reaction CH3C(CH2)C(CH2)(CH3)O* → dmbd* + O* on Ru(10-11), dmbd: 2,3-dimethylbutadiene / rev-vdW-DF2 (remark: not checked against measurements) / surface reaction energy ΔE, each adsorbate in its own cell -1.16 eV
monoclinic HfO2 (space group P21/c), Mn on Hf's site, in its lowest form at each charge / HSE06 (remark: the supercell may bias an open shell's anisotropy; not checked against measurements) / lowest principal value of the force dipole tensor at defect charge q = -2, Fermi level at the top of the valence band (positive when it dilates the crystal) 1.6 eV / middle eigenvalue of the elastic dipole tensor, charge state -2, E_F at the valence band maximum (positive for lattice expansion) 2.9 eV / maximum principal elastic dipole, charge -2, E_F − E_VBM = 0 (positive for expansion) 10.9 eV
amorphous indium gallium zinc oxide with an atomic ratio of In:Ga:Zn = 1:1:4, Zn atom (bonded to 4 O at 1.88 to 2.08 Å) (the highest in coupling of 3 such), defect-free, quenched sample 2 / r2SCAN with semicore states (remark: such values missed their lab check; a learned potential made the glass) / ⁶⁷Zn C_Q 23.5 MHz
Si-H cleavage reaction between F⁻(aq) and the Si(GeH3)F2-H cluster model of SiGe, 3 further explicit waters, etchant at 1 mol/L, associative path / ωB97M-V/C-PCM//B3LYP-D4 (remark: this method missed its lab check) / ΔG‡ at 25 °C (maximum rise in G from the reactants or any prior minimum) 80.0 kJ/mol / lg(k/s⁻¹) per bond from Eyring theory at 25 °C and c(etchant) = 1 mol/L -1.2
WSi2 (tungsten disilicide) (space group I4/mmm), ruthenium-on-silicon substitution (Ru_Si) / r²SCAN / QTAIM atomic charge q(Ru) -0.54 e / Ru magnetic moment 0.0 Bohr magnetons / relaxation volume ΔV_rel 5.2 Å^3 / shortest Ru-W interatomic distance 2.50 Å / shortest Ru-Si interatomic distance 2.51 Å
NiCuSb2 (space group P-3m1) / RPBE (remark: not checked against measurements) / ballistic conductance per unit area across the (0001) plane 0.536 ×10¹⁵ S/m² / ballistic conductance per unit area across the (10-10) plane 0.680 ×10¹⁵ S/m² / ballistic conductance per unit area across the (11-20) plane 0.693 ×10¹⁵ S/m² / ballistic conductance per unit area across the (10-11) plane 0.625 ×10¹⁵ S/m² / orientation-averaged ballistic conductance per unit area 0.632 ×10¹⁵ S/m²
Cu (copper) (space group Fm-3m), vacancy-assisted nickel migration, on Cu's site, paired with a vacancy of Cu / PBEsol on r2SCAN geometries (remark: not checked against measurements) / barrier to long-range 3D migration 1.18 eV / highest transition-state energy among the impurity hops, referenced to the ground-state impurity–vacancy complex 1.18 eV / vacancy–solute binding energy, positive for attraction 0.00 eV
Al-doped wurtzite Ga0.75Sc0.25N with Al on 16.7% of cation sites, stress-free, one quasi-random Ga28Sc12Al8N48 cell / HSE06 (remark: not checked against measurements) / lattice parameter a 3.261 Å / c 5.157 Å
InGaZnO4 (amorphous, quench rate = 3 K/ps), O atom (bonded to 1 In and 3 Ga at 1.84 to 2.33 Å), defect-free, quenched sample 8 / r²SCAN (remark: such values missed their lab check; a learned potential made the glass) / ¹⁷O quadrupolar coupling constant C_Q 3.51 MHz / quadrupolar asymmetry parameter η_Q 0.27
Σ3 (110) twist grain boundary in CsCl-type RuAl / PBEsol + Landauer transport (remark: the same calculation in r2SCAN missed its lab check on pure metals' clean boundaries) / areal resistance 0.986 fΩ m² / electron reflection coefficient R (mean) 57.4 % / Landauer conductance per unit cross-sectional area 0.5821 ×10¹⁵ S/m²
bare Mo(110) slab, C atom (in C6H6N; bonded to N and 2 C, and to Mo of the surface) of the adsorbed product of the step aniline → NHPh* + H* (aniline dissociates at a bond to H), coverage 0.89 per nm² / RPBE ΔSCF on r2SCAN+rVV10 geometries (remark: its lab check passed, but had no case like this; the product may have lower forms) / C 1s BE (vs. E_F, one-point calibration to experiment) 285.19 eV
GaP (gallium(III) phosphide) (space group F-43m), 1/2[110](001) slip, between atomic planes 1.36 Å apart / PBEsol on r2SCAN geometries (remark: not checked against measurements) / γ_us (normal relaxation only) 2410 mJ/m²
amorphous indium gallium zinc oxide with an atomic ratio of In:Ga:Zn = 1:1:2, In atom (bonded to 6 O; 2.82 Å from the defect) at interstitial H (charge +1; as a hydroxyl; nearest metals Zn at 2.5 Å, Zn at 2.6 Å, In at 2.7 Å, In at 2.8 Å and Ga at 2.9 Å) / r²SCAN (remark: such values missed their lab check, which had only other elements; a learned potential made the glass; includes a lasting rearrangement of the glass) / ¹¹⁵In NMR quadrupolar coupling parameter C_Q 189 MHz / quadrupolar asymmetry parameter η_Q 0.36
beta-Ga2O3 (space group C2/m), In on Ga's site, octahedral Ga site, neutral, 1e20 defects/cm³, averaged over directions / PBEsol (partly with r2SCAN force constants) + T-matrix and Boltzmann transport (remark: the same calculation in r2SCAN missed its lab check; probably a little high, from the phonon mesh) / relative reduction in κ_ph (300 K) 9.0 % / 300 K thermal resistivity rise due to defects 5.9 m K/kW
an extra C atom in amorphous Ta2N, in one cell, at the highest saddle of the easiest endless path, with nearby atoms Ta 1.99, Ta 2.12, Ta 2.21, Ta 2.30, Ta 2.31 Å away / r²SCAN (remark: a learned potential made the glass) / atoms-in-molecules (AIM) net charge on the C atom -1.67 e / approx. partial volume V_C 10.8 Å^3 / max. host atom displacement (N moves most) 1.78 Å
(101)-oriented α-cristobalite SiO2 with single ≡Si–OH groups at a surface concentration of 4.9 nm⁻², reaction OH* + aniline → NHPh* + H2O, 1.63 nm² cell, gas at 10 Pa / transition-state theory on HSE06-D3(BJ)//r2SCAN+rVV10 (remark: r2SCAN+rVV10 missed its lab check on sticking probabilities) / log₁₀ of the net reaction rate per surface site (s⁻¹) at 150 °C, side reactions ignored -11.2 / log₁₀ of the net reaction rate per surface site (s⁻¹) at 250 °C, side reactions ignored -9.3 / log₁₀ of the net reaction rate per surface site (s⁻¹) at 350 °C, side reactions ignored -8.1 / log₁₀ of the net reaction rate per surface site (s⁻¹) at 450 °C, side reactions ignored -7.1
bare rutile TiO2(110), reaction Hf(NMe2)4 → Hf(NMe2)3* + NMe2* (dissociative adsorption), 1.15 nm² cell / r2SCAN+rVV10 (remark: charge probably enters the slab's conduction band, so it's sensitive to the k-mesh and method; sensitive to the slab's thickness) / zero-point vibrational energy (ZPVE) correction to the adsorption energy of the reactant before it reacts -0.01 eV
c-silicon, substitutional aluminum atom neighboring a substitutional indium atom (Al_Si–In_Si), in its lowest form at each charge / r²SCAN (remark: the pair may not be bound; one charge would lose its carrier to a band) / (-/2-) level relative to the valence band maximum 0.92 eV / pressure derivative of the (-1/-2) level position above the valence-band maximum -2 meV/GPa / d(E_C − E_T)/dp, -1/-2 level -16 meV/GPa
rhodium–thallium neutral-atom pair in isolation, lowest electronic state found, relative to the separate atoms / scalar-relativistic LDA (remark: not checked against measurements; lacks spin-orbit coupling, which matters here) / interaction energy ΔE_int at 1.8 Å 4.928 eV / interaction energy ΔE_int at 2 Å -0.688 eV / interaction energy ΔE_int at 2.2 Å -2.799 eV / interaction energy ΔE_int at 2.4 Å -3.295 eV
hydroxylated monoclinic ZrO2(-111) surface (4.5 bridging OH/nm²), C atom (in C3H7Cl2Si; bonded to 2 H and 2 C) of reacted Si(nPr)Cl3 (split into C3H7Cl2Si (on O and Zr) and Cl (on Zr)), coverage 0.75 per nm² / r2SCAN on r2SCAN+rVV10 geometries (remark: other products may be lower) / Bader atomic charge q(C) in the electronic ground state 0.04 e / Bader charge of C with the core hole (hole charge included) -1.07 e / number of electrons gained by the adsorbate on core-hole formation from Bader analysis, which overestimates the charge transfer 0.12
gaseous GeCl2(NMe2), name: dichloro(dimethylamido)germanium / ωB97M-V//ωB97X-D3(BJ) (remark: spin-contaminated) / energy change on structural relaxation of the cation after vertical ionization -0.96 eV
hydrogenated amorphous silicon carbonitride (a-SiCN:H, 39 at.% H, Si36N22C28H54 cell), reaction Si-CH3 + HBr → Si-Br + CH4 of one molecule with one Si-CH3 bond, lowest found in a search over such bonds / r2SCAN on r2SCAN+rVV10 geometries (remark: the same calculation in r2SCAN+rVV10 missed its lab check on reaction energies; the glass is a bond-switching model) / reaction energy E_rxn (w.r.t. the isolated molecule and bare glass, by-product outgassed, negative if downhill) -1.33 eV
monolayer SnSe2 on monolayer GaSe in antiparallel AbbA CbA stacking, sites lettered from the bottom, anions in capitals, strained to a common lattice / r2SCAN+rVV10 (remark: not checked against measurements) / E − E(AbbA BaC) -2.64 meV per unit cell / d_int (distance between the layers' facing atomic planes) 3.205 Å / electrostatic potential difference (vacuum above minus vacuum below) -45.8 mV / rigid-layer shear mode frequency 14.3 cm-1 / rigid-layer LBM frequency 24.9 cm-1 / Δn_e transferred from the lower to the upper layer 1.41 ×10¹² cm⁻²
clean GaN(000-1) with a 2×2 Ga-adatom reconstruction, reaction H2(g) → H* + H* (dissociative adsorption; H goes to the N rest atom and H to the Ga adatom) at an adatom and the nearest rest atom (bare Ga and bare N), 1.05 nm² cell / r2SCAN+rVV10 / R(H-N) in the transition-state geometry, new bond 1.56 Å / R(H-Ga) in the transition-state geometry, new bond 2.08 Å / TS bond length of the H–H bond that is cleaved 0.92 Å / ν_i(TS), lower bound 719 cm-1
a single W adatom on W(110) with Cu in a quarter of its top layer / r2SCAN+rVV10 (remark: the added element's arrangement is assumed) / adatom–surface-atom exchange energy -1.959 eV
CuAu-I ordered InGaAs2 (space group P-4m2), B migration by the interstitial mechanism, an ordered alloy, path: the lowest for long-range travel within one plane, charge +1 / HSE06 (remark: not checked against measurements) / migration barrier E_m 1.12 eV / migration volume (positive if pressure raises the barrier) 0.8 Å^3 / ∂E_m/∂ε_biax in the (001) plane, tensile strain positive 128 meV/% / lowest slope of migration energy versus tensile strain among orientations, uniaxial stress along [100] (tetragonal axes) 39 meV/% / (∂E_m/∂ε)_max over orientations, uniaxial stress along [100] in the tetragonal setting, tension positive 86 meV/%
Ru in place of one Nb atom 3.3 Å below the Si-terminated NbSi2(10-12) surface / BEEF-vdW on rescaled rev-vdW-DF2 geometries (remark: the same calculation in rev-vdW-DF2 missed its lab check on pure metals) / Ru-for-Nb substitution energy vs. solid ruthenium and niobium 0.43 eV / E_seg (vs. equivalent site 4.1 Å deep, negative when this site is preferred) -0.23 eV
hydrogen-covered GaN(0001), reaction H* + H* → H2(g) (recombinative desorption) at two neighbouring top atoms (In-H and Ga-H), H on three top atoms in four, 1.05 nm² cell / rev-vdW-DF2//r2SCAN+rVV10 (remark: not checked against measurements) / ΔE_rxn (separated products) 1.24 eV / surface reaction energy excluding product desorption 1.11 eV / energy cost of desorbing the gaseous product from the surface 0.13 eV
aqueous-phase Si-O bond-breaking reaction between the HF2⁻ anion and SiH3-OH, 3 further explicit waters, etchant at 1 mol/L, associative path / PBE0-D3(BJ)/SMD//B3LYP-D4 (remark: this method missed its lab check) / ΔG_RC relative to isolated reactants (T = 25 °C) 15.8 kJ/mol / G_rel of the 1st TS (Si–F formation with 2-fold H transfer, 25 °C, separated reactants as reference) 57.2 kJ/mol / ΔG of the first intermediate (adduct) vs. separated reactants at 25 °C 27.7 kJ/mol / ΔG‡ of TS2 (2 H transfers) measured from the separated reactants at 25 °C 33.2 kJ/mol / ΔG(separated reactants → adduct Int2) at 25 °C 15.4 kJ/mol / free energy of the product complex with respect to the isolated reactants at 25 °C -4.4 kJ/mol
the reaction CCHCHCHCC* → CHCHCHCC* + C* on Mo/N-terminated β-Mo2N(001) / optB88-vdW//rev-vdW-DF2 (remark: the same calculation in rev-vdW-DF2 missed its lab check) / forward activation barrier from the adsorbed reactant 0.97 eV
gas-phase dissociative electron attachment e⁻ + CuCp → Cu + Cp⁻ / CCSD(T)//ωB97X-D3(BJ) (remark: not checked against measurements) / 0 K thermochemical threshold energy 0.82 eV
dissociation of MoO2I2* into MoOI2* and O* on Si-terminated hexagonal MoSi2(10-11) / harmonic transition-state theory on RPBE//rev-vdW-DF2 (remark: it probably has a faster way to split) / log10 of the forward rate constant in s⁻¹ at 200 °C 6.9 / log10 of the forward rate constant in s⁻¹ at 300 °C 8.0 / log10 of the forward rate constant in s⁻¹ at 400 °C 8.8 / log10(k_rev/s⁻¹) at 300 °C, per site at unit coverages 2.4 / log10 of the reactive sticking probability at 300 °C 0.0